First-principles data

With r²SCAN, we obtain for Si: silicon with 1 B and 1 P added, and 4 Si removed, structure 8fe38b an E − E_initial of -0.77 eV.